Simulation summary

crystal & space group & system & functional & result \\
\hline
SiMnSe4 & C2/m & on the lattice of TiMnSe4 & rVV10 & total magnetic moment per atom 0.5 μ_B/atom \\
MgZnMo2O8 & P2, No. 3 & sheared by +1.5% between the [010] and [001] axes & DFT-r2SCAN & calculated smallest direct gap 2.752 eV \\
Ca3SrTa2O9 & P-3m1, No. 164 & - & DFT-HSE06 & E_form -3.0 eV/atom \\
Pt2Zr2O & P4/mmm, No. 123 & - & DFT-PBEsol & elastic stiffness c33 323.8 GPa; elastic stiffness c44 57.60 GPa; Poisson's ratio (Hill) 0.369; longitudinal sound velocity vl (polycrystalline) 4.689 km/s; polycrystalline transverse sound velocity 2.137 km/s; Debye characteristic temperature from elastic data 287.2 K \\